Calculated properties

r2SCAN gives Ti9ZnIn2 (No. 123) a local magnetic moment on Zn of -0.05 Bohr magnetons and a local magnetic moment on In of -0.07 Bohr magnetons.

r2SCAN predicts that Y12Fe6Zn (Im-3) has a local magnetic moment on Y of -0.15 Bohr magnetons and a local magnetic moment on Fe of 2.26 Bohr magnetons.

r2SCAN+U+rVV10 predicts that AgCrCl6 (No. 12) has a local magnetic moment on Ag of -0.13 Bohr magnetons and a local magnetic moment on Cr of 2.64 Bohr magnetons.

r2SCAN gives Na3Mn2USe6 (C2/m) a local magnetic moment on Mn of 4.42 Bohr magnetons and a local magnetic moment on U of 1.54 Bohr magnetons.